[DFT-PBEsol] Mg3Ir2RhAl3 in P-62m: formation energy per atom = -0.53 eV atom⁻¹